First-principles data

Q: What does HSE12s give for NiCd3O4 [Pmmm]?
A: The net spin moment is 0.00 Bohr magnetons per atom.

Q: What does r2SCAN+SOC give for Y3Sc2AlN6 [P4/mmm]?
A: The enthalpy of formation is -1.73 eV atom⁻¹.

Q: What does PBEsol+SOC give for CsKTe [F-43m]?
A: The harmonic average of the effective mass of holes over crystal directions is 2.135 m0.

Task: estimate the r2SCAN result for YAuAgMg [F-43m].
Answer: electronic mean free path ℓ at room temperature 5.164 nm